A surface O atom (bonded to In, and to Mo of the adsorbate; 0.8 Å above the adsorbate-free surface's top heavy atom) beside the adsorbed product of the step O-H* + MoO2Cl2 → O-MoO2Cl* + HCl on hydroxylated bixbyite In2O3(111), with 3.4 bridging OH per nm² (coverage 0.56 per nm²) was studied in r2SCAN+rVV10 (remark: the product may have lower forms), where its O–In bond length equals 2.29 Å and its O–Mo(ads) bond length equals 1.72 Å.